Calculated properties

When a sheet of Al3B5N5P3 (space group Cm) (1 layer) is calculated with r²SCAN+D3(BJ), the formation energy is -0.64 eV/atom.
We ran r2SCAN meta-GGA on MnAuSe<sub>4</sub> (space group P2/m) (remark: doubtful: it includes the strain energy of another functional's geometry) and found that its formation energy is -0.29 eV/atom.
We ran r2SCAN meta-GGA on Sr<sub>2</sub>CaO<sub>3</sub> (space group Fddd) and found that its formation energy is -3.07 eV/atom.
When InGaS<sub>2</sub> (space group I4/mcm) is calculated with SCAN+rVV10 (remark: doubtful: it includes the strain energy of another functional's geometry), the formation energy is -0.65 eV/atom.